Simulation summary

r2SCAN+rVV10 predicts that the reaction Sb (adatom) + Si (top layer) → Sb (top layer) + Si (adatom) (an adatom's exchange into the top layer) on adsorbate-free Si(001)-(2×1) (2.36 nm² supercell) (remark: a bare dimer is flat rather than buckled in some state; other bonds change too) has a zero-point correction to the reaction energy of -0.02 eV.

r2SCAN gives tin replacing silicon at the Shockley partial of 90° character in Si (elemental silicon) (Fd-3m) (Burgers vector 1/6⟨112⟩, line along ⟨110⟩, glide plane (111), core structure: glide set, with the double-period reconstruction, one defect per 15.4 Å of line) (remark: this method missed its lab check) a binding energy to the dislocation (positive if they attract, charge 0) of 0.50 eV.